PBEsol gives the iridium palladium platinum phosphide IrPd₃Pt₄P in Cmcm a magnetic moment of 0.0 Bohr magnetons per atom.

r2SCAN gives the zinc titanium oxide Zn₂Ti₃O₈ in C2/m a magnetic moment of 0.0 Bohr magnetons per atom.

r2SCAN predicts that the vanadium chromium boride VCrB₄ in R3̄m has a magnetic moment of 0.0 Bohr magnetons per atom.

r2SCAN gives CsRb₂SiF₇ in P4/mbm a magnetic moment of 0.0 Bohr magnetons per atom.

r2SCAN gives the titanium aluminum nitride Ti₂₈Al₁₆N₁₇ in P3m1 a magnetic moment of 0.0 Bohr magnetons per atom.

HSE06 predicts that antifluorite Na₂Se in Fm3̄m has a magnetic moment of 0.0 Bohr magnetons per atom.

r2SCAN predicts that YbPd2 in Fd-3m (remark: the magnetic order is undecided) has a magnetic moment of 0.0 Bohr magnetons per atom.

PBEsol predicts that ZnAl in P4/nmm has a magnetic moment of 0.0 Bohr magnetons per atom.